Simulation summary

Calculations on dissociative electron attachment to gas-phase SiH2(OSiH3) yielding SiH(OSiH3)⁻ + H with CCSD(T)//ωB97X-D3(BJ) (remark: not checked against measurements) yield a minimum energy thermochemically required for the reaction at 0 K of 1.74 eV.
With harmonic transition-state theory on RPBE//rev-vdW-DF2, we obtain for N$_2$H$_4$* → NH$_2$NH* + H* on Ru(0001) precovered with 11.8 O/nm² (A = 1.02 nm²) a log10 of the forward rate coefficient in s⁻¹ at 200 °C of -1.3, a log10 of the forward rate coefficient in s⁻¹ at 300 °C of 1.2, a log10 of the forward rate coefficient in s⁻¹ at 400 °C of 3.1 and a common logarithm of the rate constant of the back reaction in s⁻¹ per site, at 300 °C and unit coverages of 5.2.
Calculations on Ruddlesden-Popper Sr4Zr3O10 (stress-free, space group P21/c) with r²SCAN+rVV10 (remark: not checked against measurements; the Ruddlesden-Popper cell can't hold tilts that may lower it) yield an O-projected weight of the valence band edge of 0.95, a normalised weight w_Zr at the conduction band edge of 0.85, a normalised weight w_Sr at the conduction band edge of 0.09 and a normalised weight w_O at the conduction band edge of 0.05.
With BEEF-vdW on rev-vdW-DF2 geometries, we obtain for an ordered monolayer of the phosphonic acid C8H19O3P (R-PO(OH)2 → RPO3H* + ½ H2, R = octyl) on pristine Ag(111) (grafting density 3.47 molecules/nm², 1 per simulation cell) (remark: this kind of calculation missed its lab check; such changes were mostly too negative) a work-function modification Δϕ due to the coating of -0.43 eV.
Calculations on a free-standing 0.45 nm thick (112) film of NbAs in I41md (4 atomic layers, unlike faces with the top one Nb-terminated) with r2SCAN yield a signed vertical separation of layers 1 and 2 from the top after relaxation (negative: layers swapped) of -0.431 angstrom, a relaxed interlayer distance between layers 2 and 3 from the top of 1.946 angstrom and a relaxed interlayer distance between layers 3 and 4 from the top of 1.021 angstrom.
Calculations on nitrogen substituting for oxygen in amorphous InGaZnO4 with a low density of 4.75 g/cm³ (charge -1, as a nitride ion, with N bonded to Ga at 1.89 Å, Zn at 1.98 Å, In at 2.06 Å, In at 2.12 Å) with r2SCAN (remark: a learned potential made the glass) yield a highest harmonic vibrational frequency of the defect atoms (host fixed) of 763 cm-1 and an AIM charge q(N) of that atom of -1.58 e.
With transition-state theory on rev-vdW-DF2//r²SCAN+rVV10, we obtain for the reaction O-[C3H9Si]* + MoO2Cl2 → O-MoOCl2(O[C3H9Si])* at a full inhibitor layer of (dimethylamino)trimethylsilane (bound by SiMe3(NMe2) + H* → SiC3H9* + C2H7N; 2.7 per nm²) on amorphous MoO3 with 4.1 OH/nm² (model of the native oxide on Mo) (1.46 nm² slab cell, gas phase at 10 Pa) (remark: not checked against measurements; from a constrained structure, not a true saddle; one patch of a glass that a learned potential made; with estimated vibrations) a log10(k/s⁻¹) from the adsorbed state at 400 °C of 5.7.
With PBE0-D3(BJ) on r²SCAN+rVV10 geometries, we obtain for one HCl molecule in fluorosilicate glass (SiOF) with 7% F (modelled as Si36F8O68) (at one cell's lowest site, centred 3.23 Å from the nearest atom of the undisturbed glass, closest contact H to F 2.10 Å) (remark: not checked against measurements; the glass is a bond-switching model) an energy of solution from the gas phase (negative if energetically favourable) of -0.43 eV.
With optB88-vdW//r²SCAN+rVV10, we obtain for the reaction O-[C3H9Si]* + CoCp2 → O-Co(C5H5)* + [C3H9Si]C5H5 (CoCp2 = bis(cyclopentadienyl)cobalt) at a full inhibitor layer of (dimethylamino)trimethylsilane (bound by SiMe3(NMe2) + H* → SiC3H9* + C2H7N; 2.8 per nm²) on a-SiO2 with an OH site density of 4.1 sites/nm² (slab cell with a surface area of 1.45 nm²) (remark: not checked against measurements; from a constrained structure, not a true saddle; one patch of a glass that a learned potential made; the slab has a lower form) a transition-state energy relative to the separated reactants of 2.78 eV and an activation energy from the adsorbed state of 3.49 eV.
With r²SCAN+rVV10, we obtain for Hf0.5Zr0.5O2:Sb (Pca2₁, 6.25% cation-site substitution, 1.56% of O sites vacant for charge balance) (zero stress, one Hf15Zr15Sb2O63 special quasirandom structure (SQS)) an effective coordination number of Sb of 5.0, a mean bond distance of Sb to its bonded neighbours of 2.168 angstrom, an effective coordination number of Hf of 6.7, a mean bond distance of Hf to its bonded neighbours of 2.129 angstrom, an effective coordination number of Zr of 6.6 and a mean bond distance of Zr to its bonded neighbours of 2.144 angstrom.
With r²SCAN ΔSCF, we obtain for an In atom (neighbours O at 2.05, 2.10 and 2.20 Å; H at 1.79 and 1.99 Å; nearest metal Zn at 3.08 Å; 1.58 Å from the defect) at an O vacancy holding two H (charge 0; as two H on metals; the missing O was bonded to 2 In, 1 Ga and 1 Zn; nearest metals In at 1.6 Å, Ga at 1.8 Å, Zn at 2.7 Å, In at 3.3 Å and Ga at 3.8 Å) in amorphous InGaZnO_x (In/Ga/Zn molar ratio 1/3/2) (remark: not checked against measurements; a learned potential made the glass; the structure isn't a minimum in HSE06; includes a lasting rearrangement of the glass) an In 3d XPS binding energy shift vs. the mean over In atoms in the defect-free film of 0.24 eV.
With rev-vdW-DF2, we obtain for TaNBr2* → TaBr2* + N* on ε-TaN(10-11) (N-terminated) (remark: this method missed its lab check; the saddle has no imaginary mode on a rigid slab) an E_a from the adsorbed reactant of 1.62 eV.
With optB88-vdW//rev-vdW-DF2, we obtain for the reaction CCHCH(C)O* → CCHCHO* + C* on Ir(111) (remark: not checked against measurements) a surface reaction energy ΔE, each adsorbate in its own cell of -0.86 eV.
Calculations on Al(dmap)(CH3) adsorbed on Al-terminated θ-CuAl2(001) precovered with 10.9 O per nm² (1.83 nm² cell, dmap: 1-dimethylamino-2-propoxide) with RPBE//rev-vdW-DF2 (remark: the same calculation in rev-vdW-DF2 missed its lab check on clean surfaces; the surface itself rearranges; the layer rearranges into a lower form than its reference) yield a formation energy relative to Al(s), CH4(g), H2O(g), NH3(g) and H2(g) of 4.09 eV.
With HSE06 (partly with r²SCAN force constants) + T-matrix and Boltzmann transport, we obtain for Al-site As (As_{Al}) in α-alumina (q = +2, w/o free-carrier scattering, directional avg.) (remark: the same calculation in r2SCAN missed its lab check on dopants that give free carriers; the defect's scattering is probably a little low) a number density of defects degrading the 300 K lattice thermal conductivity by 10% of 5.2e+19 cm⁻³ and a number density of defects degrading the 300 K lattice thermal conductivity by 50% of 9.7e+20 cm⁻³.
With r²SCAN+rVV10//rev-vdW-DF2, we obtain for C2 adsorbed on N/Ti-terminated TiN(100) (remark: the same calculation in rev-vdW-DF2 missed its lab check) an E_f (vs. CH4(g), H2(g)) of 5.55 eV.
Calculations on a normal As–As bond in the vicinity of the In0.5Ga0.5As(001)/Al2O3 interface (In0.5Ga0.5As with As termination) (1.2 Å into the In0.5Ga0.5As from interface 1, the upper As-terminated (001) face of In0.5Ga0.5As against Al2O3, total charge 0, reaction: among the atoms of As-As + HF, a step that breaks As-As, Al-O and F-H and forms As-As, As-H, Al-F and Al-F) with r²SCAN + transition-state theory with a kT/h prefactor (remark: one path at one site in one model; a more direct path may be much lower; an end point may not be fully relaxed; the path dips below its start; not checked against measurements) yield an order of magnitude, log10(k/s⁻¹), of the forward rate with zero-point vibrational energy correction at 125 °C of 9.6 and an order of magnitude, log10(k/s⁻¹), of the forward rate with zero-point vibrational energy correction at 400 °C of 11.2.
With r²SCAN-D4//PBE0-D3(BJ), we obtain for the gas-phase reaction [Au(triaz)]2 → 2 Au(triaz) (triaz: 1,3-diisopropyltriazenido) (remark: not checked against measurements) a dissociation enthalpy at 298 K of 432.1 kJ/mol.
Calculations on the gas-phase dissociation AlH2(OSiMe3)⁺ → AlH2⁺ + OSiMe3 with ωB97M-V//ωB97X-D3(BJ) (remark: not checked against measurements) yield a dissociation energy D_0 of 3.66 eV.
With rev-vdW-DF2, we obtain for the dissociation of adsorbed acac into adsorbed CH3C(O)CHC(CH2)O and H on Mo(111) (acac: acetylacetonate) (remark: not checked against measurements) a surface reaction energy ΔE, each adsorbate in its own cell of -0.37 eV.
Calculations on Li substituting for Ru in amorphous Ru50Ta50 (site-averaged) with RPBE on r²SCAN geometries (remark: the same calculation in r2SCAN missed its lab check; a learned potential made the glass; only 1 site gave a value; sites were chosen for an easy hop of the host's atom) yield a Q − Q_self for the vacancy hop, with Ru as the self-diffusing atom (barrier difference less binding) of -0.52 eV.
With HSE06 on r²SCAN+rVV10 geometries, we obtain for wurtzite AlN with 4.17% B on the cation sublattice (zero pressure, single Al46B2N48 SQS realization, uniform (no nucleation or domain walls) switching through the layered hexagonal structure) a calculated band gap E_g (at the transition state) of 4.44 eV.
Calculations on a surface O atom (bonded to H, and to C of the adsorbate; donating an H bond to O; 0.2 Å below the adsorbate-free surface's top heavy atom) beside reacted HCHO (turned into CH3O2 (with OH from the slab, on Hf)) on amorphous HfO2 with 6.7 OH per nm² (coverage 0.84 per nm²) with r²SCAN on r²SCAN+rVV10 geometries (remark: one small patch, and a learned potential made the glass; other products may be lower) yield a ground-state Bader charge of O of -1.23 e and a Bader charge on O in the core-hole state, including the charge of the hole of -0.79 e.
With HSE06 + Boltzmann transport with a constant mean free path, we obtain for intermetallic La3Al in No. 221 (r2SCAN-relaxed structure) (remark: the same calculation in r2SCAN missed its lab check; the lattice has imaginary phonons at 295 K in one or more functionals) an ordinary R_H (295 K, B → 0) of -0.299 ×10⁻¹⁰ m³/C.